First-principles data

We ran r2SCAN on r2SCAN+rVV10 geometries on a surface Ru atom (bonded to 9 Ru, and to I of the adsorbate; 1.2 Å below the adsorbate-free surface's top heavy atom; one of 3 alike) beside intact adsorbed SiI4 on Ru(0001), with a quarter layer of O in hcp hollows (2×2) (coverage 0.99 per nm²) (remark: at best metastable, as a reacted form is lower) and found that its Bader charge of Ru (ground state) is 0.00 e and its Bader charge of Ru (with the core hole, counting its charge) is -0.28 e.